| Formula | Symmetry | Theory | Ionisation energy of a hydrogen-like donor [meV] | Donor Bohr radius [Å] | ε_static (point-charge screening) |
|---|---|---|---|---|---|
| BeGeN2 | Pna2_1 | r2SCAN meta-GGA | 66.8 | 11.8 | 9.1 |
| Cd2In2O5 | Ima2 | r2SCAN meta-GGA | 14.2 | 37.2 | 13.6 |
| ordered Sc0.25Al0.75N | Cm | r2SCAN meta-GGA | 56.2 | 13.3 | 9.6 |
| LiGe3P3 | Pmc2_1 | r2SCAN meta-GGA | 22.8 | 21.3 | 14.7 |
| InGaSeS | R3m | r2SCAN+rVV10 | 28.2 | 29.0 | 8.8 |
| ordered Mg0.75Hg0.25Se | P-43m | r2SCAN+rVV10 | 30.6 | 25.8 | 9.2 |
| TeSe | P1 | r2SCAN meta-GGA | 10.4 | 43.4 | 16.0 |
| K3Al2As3 | P2_1/m | r2SCAN meta-GGA | 35.2 | 18.7 | 11.1 |